Computed values

We ran DFT (PBEsol) on GaZnAg4Li2 (P4/mmm) (remark: doubtful: the k-mesh, or the interpolation on it, may be too coarse) and found that its near-Fermi-level density of states (DOS, window half-width ≈ 0.4 eV) is 0.251 states/eV per atom and its enthalpy of mixing ΔH_mix from the Fm-3m end members LiAg2Ga and LiAg2Zn is -3.911 meV/atom.

When In2La6CO (P4/mmm) is calculated with DFT (PBEsol), the near-Fermi-level density of states (DOS, window half-width ≈ 0.4 eV) is 0.649 states/eV per atom.

We ran PBE+D3(BJ) on Sn-site Bi (site 2 of 2) in Sn2ReMoS8 (Pmm2) (1 in 4) and found that its near-Fermi-level density of states (DOS, window half-width ≈ 0.4 eV) is 0.363 states/eV per atom.

We ran r2SCAN+SOC on the neutral Ir vacancy in IrWO4 (I41md) (24-atom cell) and found that its near-Fermi-level density of states (DOS, window half-width ≈ 0.4 eV) is 0.228 states/eV per atom.